r2SCAN+rVV10 gives KCeCuCl6 (C2/c) a Cu quadrupolar coupling constant C_Q (absolute value) of 60.2 MHz and a highest ν_NQR(Cu) of 30.1 MHz.

r2SCAN predicts that La₃Ni₂Ru (P4/mmm) has a width of the energy range where the principal components of Re ε differ in sign of 0.00 eV and a mean imaginary dielectric constant ε₂ due to interband transitions at wavelengths of 800 to 2500 nm of 40.

r2SCAN gives CuZnAuF₆ (C2/c) an electron effective mass along a direction 9° from the reciprocal axis c* of 4.1 m0, an effective electron mass in the b direction of 9.2 m0 and an effective mass of electrons at an angle of 9° to the crystallographic a axis of 33 m0.

r2SCAN predicts that Ta₃Mn₃C (I4₁md) has a zz component of the C electric-field-gradient tensor in its principal axis system of 0.25 ×10²¹ V/m² and a C quadrupolar asymmetry parameter η_Q of 0.56.